| compound | symmetry | case | theory | remark | intrinsic resistivity at 300 K [μΩ·cm] | measured |
|---|---|---|---|---|---|---|
| PtRh5 | P-62m | - | r²SCAN | - | 14.0 | - |
| HfZr₃N | #221 | - | PBEsol | doubtful: two programs disagree under PBEsol | 25.6 | - |
| Sc₂AuAl₃ | #166 | - | r²SCAN | - | 19.1 | - |
| PdPtNi₂Ge₂ | #99 | - | r²SCAN | - | 14.3 | - |
| PtPd₂Au | #123 | on the lattice of PtPd2Cu | r²SCAN | - | 4.7 | - |
| MgRhZn | #74 | on the lattice of MgAgZn | r²SCAN | - | 27.0 | - |
| copper germanide | #221 | - | PBEsol | - | 5.8 | - |
| Mo₂ZnC | #187 | - | PBEsol | - | 32.0 | - |
| Ti₅HfN₆ | #164 | - | PBEsol | - | 17.4 | - |
| ScRu₂Ga | #225 | on the lattice of ScCu2Ga | r²SCAN | - | 30.1 | - |
| BeCu2 | I4/mmm | - | PBEsol | - | 4.1 | - |
| MoTaNb₂W₄ | #12 | - | r²SCAN | - | 5.1 | - |
| ZrTaB₄ | #191 | 1 + 1 superlattice | PBEsol | - | 5.7 | - |
| BaMgAuAg | R3m | - | r²SCAN | - | 17.7 | - |
| TiMoNi | #107 | - | PBEsol | - | 28.0 | - |
| AgCu5 | P4/mmm | - | PBEsol | - | 2.2 | - |
| Ti₂CN | #36 | - | r²SCAN | doubtful | 95.8 | - |
| HfNb3C4 | Pm-3m | - | r²SCAN | - | 26.2 | - |
| Ti₂TaSn | #63 | - | PBEsol | - | 59.8 | - |
| La₂GaSi₃ | #25 | - | PBEsol | - | 35.1 | - |
| Ta₆CN₅ | #187 | - | PBEsol | - | 23.1 | - |
| Ba₂PdCuSb₂ | #187 | - | PBEsol | doubtful | 27.1 | - |
| SrPdAlSi₂ | #119 | - | PBEsol | - | 16.9 | - |
| WC-type molybdenum phosphide | - | +1.5% shear strain between [11-20] and [1-100] | PBEsol | - | 10.2 | - |
| AgLaZnIn₂ | #107 | - | r²SCAN | - | 21.9 | - |
| SrNiSiN | #129 | - | PBEsol | - | 41.2 | - |
| ScHf₂N | #65 | on the lattice of ScTi2N | PBEsol | - | 16.9 | - |
| LaIr₂SiAs | #107 | - | r²SCAN | - | 35.2 | - |
| Sr2AgSi | Amm2 | - | PBEsol | - | 45.2 | - |
| ZrNiSb | #186 | - | PBEsol | - | 42.3 | - |
| Li₂AgSn | #216 | - | PBEsol | - | 8.6 | - |
| fcc silver | - | +1.6% uniaxial strain along [111], other dimensions held | PBEsol | - | 1.7 | unstrained Ag (Fm-3m): resistivity 1.62 μΩ cm (bulk) |